First-principles data

With PBEsol, we obtain for the (010) surface plane of Al₃NiPtTi (No. 38) (7.8 Å slab) a mean distance to the nearest neighbour of 2.582 Å, a distance between the film's outermost nuclei of 6.102 Å and a shortest distance between two atoms of 2.443 Å. With PBEsol, we obtain for the (110) surface plane of rock-salt SnSe (18.9 Å slab) a mean distance to the nearest neighbour of 2.865 Å, a distance between the film's outermost nuclei of 16.62 Å and a shortest distance between two atoms of 2.804 Å. With LDA, we obtain for the (001) surface plane of CuSr₂O₄ (No. 139) (6.0 Å slab) a mean distance to the nearest neighbour of 2.080 Å, a distance between the film's outermost nuclei of 3.795 Å and a shortest distance between two atoms of 1.896 Å. With PBEsol, we obtain for the (110) surface plane of Mo₆C₅ (No. 12) (13.2 Å slab) a mean distance to the nearest neighbour of 2.041 Å, a distance between the film's outermost nuclei of 11.73 Å and a shortest distance between two atoms of 1.939 Å.